DFT results

When cubic Pt-Al compound PtAl2 (space group Fm-3m) (fluorite type, uniaxial deformation normal to (100), transverse strains held at zero) is calculated with GGA-PBEsol (remark: past the first instability in r2SCAN), the tensile stress (true) at 45% extension is 31.4 GPa, the tensile stress (true) at 48% extension is 31.4 GPa, the tensile stress (true) at 51% extension is 31.2 GPa, the tensile stress (true) at 54% extension is 30.8 GPa and the tensile stress (true) at 57% extension is 30.4 GPa.
We ran RPBE on tetragonal SiO2 (space group P42/mnm) (rutile-type structure, uniaxial tension along [100], other stresses relaxed) (remark: past the first instability in r2SCAN) and found that its tensile stress (true) at 12.5% extension is 23.4 GPa, its tensile stress (true) at 15% extension is 24.5 GPa, its tensile stress (true) at 17.5% extension is 24.8 GPa and its tensile stress (true) at 20% extension is 24.2 GPa.